First-principles data

Within DD-PBE0, N_O in amorphous In-Ga-Zn-O (In:Ga:Zn = 1:4:1) (on a threefold O site with Ga neighbors at 1.80, 1.81 and 2.03 Å in the pristine host, Fermi energy at the conduction band edge, with respect to ½N₂ and ½O₂) (remark: a learned potential made the glass; not checked against measurements, and a related check on crystals missed; one site in one model) is found to have an energy required to form the defect in charge state -1 of 3.69 eV. An O atom (bonded to 1 In, 1 Ga and 2 Zn at 1.98 to 2.42 Å) in amorphous In-Ga-Zn oxide (In:Ga:Zn = 1:2:1) (defect-free, quenched sample 3) was studied in r2SCAN meta-GGA (remark: such values missed their lab check; a learned potential made the glass), where its nuclear quadrupole coupling constant C_Q of ¹⁷O equals -2.68 MHz and its electric field gradient asymmetry parameter equals 0.63. gaseous SnF3(NH2) (name: amidotrifluorotin) was studied in binary-encounter-Bethe (BEB) theory on Hartree-Fock orbitals with an ωB97M-V threshold (remark: not checked against measurements), where its total EI cross section (100 eV) equals 7.73 Å², its total EI cross section (200 eV) equals 6.90 Å², its total EI cross section (500 eV) equals 4.45 Å² and its total EI cross section (1000 eV) equals 2.80 Å². the gas-phase silylation WBr5 + Si2H6 → W(SiH3)Br4 + SiH3Br was studied in ωB97X-D3(BJ), where its entropy of activation at 298 K with respect to the free reactants (doublet channel, 1 bar standard state) equals -196.7 J/(mol K) and its ZPE contribution to ΔH‡ relative to the separated reactants on the doublet surface equals 12.6 kJ mol⁻¹.